Within r²SCAN+rVV10, tetragonal La2SnSb4 (space group P-4m2) is found to have a number of electrons in occupied 5p states per Sn atom of 2.3, a number of electrons in occupied 5s states per Sb atom of 1.6, an occupied Sb 5s band centre relative to E_F of -9.34 eV, a number of electrons in occupied 5p states per Sb atom of 3.4 and an occupied Sb 5p band centre relative to E_F of -2.67 eV. orthorhombic NbMnB3 (space group Cmcm) was studied in r2SCAN, where its number of electrons in occupied 4d states per Nb atom equals 4.1, its occupied Nb 4d band centre relative to E_F equals -4.62 eV, its number of electrons in occupied 3d states per Mn atom equals 5.7, its occupied Mn 3d band centre relative to E_F equals -2.77 eV, its number of electrons in occupied 2p states per B atom equals 2.5 and its occupied B 2p band centre relative to E_F equals -5.71 eV. Within r2SCAN, monoclinic La5NbN6 (space group C2/m) is found to have a number of electrons in occupied 2p states per N atom of 4.0 and an occupied N 2p band centre relative to E_F of -3.11 eV. Within r2SCAN, orthorhombic Ca2Pd5Zn4 (space group Fmmm) is found to have a number of electrons in occupied 4d states per Pd atom of 9.6, an occupied Pd 4d band centre relative to E_F of -2.95 eV, a number of electrons in occupied 3d states per Zn atom of 10 and an occupied Zn 3d band centre relative to E_F of -7.29 eV. Within r2SCAN, trigonal Ba4LaTiNb3O15 (space group P3m1) is found to have a number of electrons in occupied 3d states per Ti atom of 2.0, a band center ε_3d − E_VBM of occupied Ti states of -2.93 eV, a number of electrons in occupied 4d states per Nb atom of 2.6, a band center ε_4d − E_VBM of occupied Nb states of -3.28 eV, a number of electrons in occupied 2p states per O atom of 5.0 and a band center ε_2p − E_VBM of occupied O states of -1.90 eV. Within r²SCAN+rVV10, monoclinic C11H8BrN3O3 (space group P2_1) is found to have a number of electrons in occupied 2p states per C atom of 2.6, a band center ε_2p − E_VBM of occupied C states of -5.35 eV, a number of electrons in occupied 1s states per H atom of 0.6, a band center ε_1s − E_VBM of occupied H states of -6.53 eV, a number of electrons in occupied 2p states per O atom of 4.3 and a band center ε_2p − E_VBM of occupied O states of -4.70 eV. Within r2SCAN, tetragonal Nb8Au (space group I4/mmm) is found to have a number of electrons in occupied 4d states per Nb atom of 4.2, an occupied Nb 4d band centre relative to E_F of -1.82 eV, a number of electrons in occupied 5d states per Au atom of 9.4 and an occupied Au 5d band centre relative to E_F of -5.64 eV. Within r2SCAN, orthorhombic ZrAu6In (space group Pmm2) is found to have a number of electrons in occupied 4d states per Zr atom of 3.1, an occupied Zr 4d band centre relative to E_F of -3.06 eV, a number of electrons in occupied 5d states per Au atom of 9.6, an occupied Au 5d band centre relative to E_F of -4.92 eV, a number of electrons in occupied 5s states per In atom of 1.3 and an occupied In 5s band centre relative to E_F of -6.53 eV. orthorhombic Y2Al2Ge (space group Cmcm) was studied in r2SCAN, where its number of electrons in occupied 4p states per Ge atom equals 3.1 and its occupied Ge 4p band centre relative to E_F equals -2.71 eV. rhombohedral Ni2MnRhO6 (space group R3) was studied in r²SCAN+U, where its number of electrons in occupied 3d states per Ni atom equals 8.2, its occupied Ni 3d band centre relative to E_F equals -3.40 eV, its number of electrons in occupied 3d states per Mn atom equals 4.8, its occupied Mn 3d band centre relative to E_F equals -4.70 eV, its number of electrons in occupied 4d states per Rh atom equals 7.0 and its occupied Rh 4d band centre relative to E_F equals -3.23 eV. Within r²SCAN+rVV10, orthorhombic TlU2Se6 (space group Immm) is found to have a number of electrons in occupied 6s states per Tl atom of 1.9, an occupied Tl 6s band centre relative to E_F of -4.84 eV, a number of electrons in occupied 6p states per Tl atom of 0.9, a number of electrons in occupied 6d states per U atom of 2.5, a number of electrons in occupied 5f states per U atom of 2.9 and an occupied U 5f band centre relative to E_F of -0.95 eV. C4H2Cl2N2S (space group P21/c) was studied in r²SCAN+rVV10, where its number of electrons in occupied 3p states per S atom equals 3.3, its band center ε_3p − E_VBM of occupied S states equals -4.17 eV, its number of electrons in occupied 3p states per Cl atom equals 5.0 and its band center ε_3p − E_VBM of occupied Cl states equals -3.60 eV.